DFT results

quartz (SiO2) (#154), Na(i)–C(O), charge -1, atom: O with 1 Si at 1.55 Å and 1 Na at 2.17 Å, 1.8 Å from the defect by r2SCAN ΔSCF (remark: such values missed their lab check) -> O 1s core-level shift relative to the perfect crystal -4.33 eV, O 1s initial-state CLS vs. defect-free bulk -3.89 eV, final-state term of the O 1s CLS (referenced to the defect-free bulk) -0.44 eV
amorphous In-Zn-O with In:Zn = 2:1, Zn atom (bonded to 4 O at 1.91 to 2.13 Å), defect-free, quenched sample 2 by LAK on r2SCAN geometries (remark: such values missed their lab check; a learned potential made the glass) -> QCC C_Q for Zn-67 25.4 MHz